Calculated properties

| crystal | space group | method | result |
|---|---|---|---|
| NaAg2AcF8 | I422 | r2SCAN | electron mass (in the ab plane) 39 m_e |
| tetragonal Rb2KSbSe4 | I-42m, No. 121 | r2SCAN+rVV10 | electron mass (in the ab plane) 0.78 m_e; electron mass (along c) 0.82 m_e |
| LaTiO2N | Imma | r2SCAN | electron mass (along a) 0.56 m_e; electron mass (along c) 0.74 m_e; electron mass (along b) 10 m_e |
| AlPO4-31 | R-3, No. 148 | r2SCAN | electron mass (in the ab plane) 0.64 m_e; electron mass (along c) 0.58 m_e |
| triclinic C12H13NO4S | P-1, No. 2 | r2SCAN+rVV10 | electron mass (at 21° from [110]) 3.7 m_e; electron mass (at 3° from [111]) 4.2 m_e; electron mass (at 19° from a) 4.9 m_e |
| TlMnCrCl6 | P312 | r2SCAN+U+rVV10 | electron mass (in the ab plane) 2.9 m_e; electron mass (along c) 2.0 m_e |
| trigonal Cs3KCu2Cl6 | P-3m1, No. 164 | r2SCAN+rVV10 | electron mass (in the ab plane) 0.56 m_e; electron mass (along c) 0.61 m_e |
| orthorhombic LiPb2US5 | Cmc21, No. 36 | r2SCAN+rVV10 | electron mass (along c) 6.0 m_e; electron mass (along a) 11 m_e; electron mass (along b) 33 m_e |
| monoclinic K3ThF7 | Cm, No. 8 | r2SCAN | electron mass (along b) 0.73 m_e; electron mass (at 15° from c) 0.74 m_e; electron mass (at 15° from the normal to the bc plane) 0.78 m_e |
| Ca2ZnN2 | I4/mmm | r2SCAN | electron mass (in the ab plane) 0.83 m_e |
| monoclinic LiBaPuO5 | C2/c, No. 15 | r2SCAN | electron mass (at 3° from c) 2.2 m_e; electron mass (at 3° from the normal to the bc plane) 8.9 m_e |
| trigonal LiTlMoBr6 | P-3, No. 147 | r2SCAN+U+rVV10 | electron mass (in the ab plane) 6.2 m_e; electron mass (along c) 2.7 m_e |